Simulation summary

transition-state theory on r²SCAN+rVV10 gives MoCl5 adsorbed on a full inhibitor layer of HCOOH (bound by HCOOH + OH* → CHO2* + H2O; 4.1 per nm²) on amorphous SiO2 with 4.1 OH per nm² (1.45 nm² cell, gas at 10 Pa) (remark: not checked against measurements; one patch of a glass that a learned potential made; the slab has a lower form; with estimated vibrations) a log10 of the equilibrium fractional coverage by the intact molecule, ignoring reactions (400 °C) of -6.8.

r²SCAN+rVV10 gives NO adsorbed on Si0.5Ge0.5(100)-(2×1), with one H on each dimer atom (coverage 0.82 per nm², intact) (remark: one random arrangement of the alloy; at best metastable, as a reacted form is lower in r2SCAN+rVV10) a net Bader charge on the adsorbate of -0.11 e, a vacuum level shift on adsorption of 0.07 eV and a magnitude of the adsorbate's Hirshfeld spin moment of 0.95 μB.

PBE0-D3(BJ) gives the gas-phase reaction Hf(NMe2)3(OH) → Hf(NMe2)3 + OH (remark: not checked against measurements) a bond dissociation enthalpy at 298 K of 535.3 kJ/mol and a reaction entropy at 298 K and 1 bar of 132 J/(mol K).

r²SCAN gives an In atom (bonded to 5 O; 3.98 Å from the defect) (the higher in shift of 2 such) at an O vacancy (charge 0; the missing O was bonded to 2 In and 1 Ga; nearest metals In at 1.6 Å, In at 1.8 Å, Ga at 2.8 Å, In at 3.2 Å and In at 3.9 Å) in amorphous In-Ga-Zn-O (In:Ga:Zn = 4:1:1) (remark: not checked against measurements; a learned potential made the glass; includes a lasting rearrangement of the glass; with the core hole its sign may differ) an initial-state In 1s binding-energy shift (relative to its element's mean in the defect-free film) of 0.45 eV and an initial-state In 1s binding-energy shift (relative to the same atom without the defect) of 0.15 eV.